Calculated properties

Q: What does r²SCAN-L give for InCu4Yb (space group F-43m)?
A: The density of states within about 0.4 eV of the Fermi level is 0.456 states/eV per atom.

Q: What does PBEsol+DMFT give for the ZnPdPtSc(100) surface (space group I-4m2) (8.2 Å film)?
A: The largest lasting moment of a d shell in the paramagnet is 0.000 μB, the largest instantaneous moment of a d shell is 0.690 μB and the mass enhancement of the quasiparticles is 1.002.

Task: estimate the BLYP result for a neutral missing selenium atom (next to 2 Mg and 2 Mn) in MnMg2Se3 (space group Cm) (30-atom cell) (remark: not the ground state).
Answer: net spin moment of the cell 25 μB and largest spin moment on one atom 4.679 μB

Task: estimate the r²SCAN+D3(BJ) result for a sheet of WNbTe4 (space group Cm) (1 layer).
Answer: cleavage energy 0.48 J/m²